formula	space group	theory	shear modulus [GPa]	Young's modulus [GPa]
Nb2VN3	P63/mmc	r²SCAN	213	521
silicon monobromide	P-3m1	r²SCAN	13	32
Fe3(PO4)(OH)6·3H2O	C2	r²SCAN+U+rVV10	38	96
Mg4NiO5	I4/m	r²SCAN+U	129.8	312
Mn2(CN2)S2	C2/m	r²SCAN+rVV10	20	51
Cu12GeV4S16	R3m	r²SCAN	22	57
Li2AuSiO4	C2/c	r²SCAN	39	103
nickel(II) pyrophosphate	C2/c	r²SCAN+U	51	127
CuNi2O3	Ama2	r²SCAN+U	64	174
LaMgInTe4	I-4	r²SCAN+rVV10	17	44
NaPbNdIrO6	P21	r²SCAN	43	113
Cs10Rb2TiPb5Sn3S4	P21/m	r²SCAN+rVV10	5	13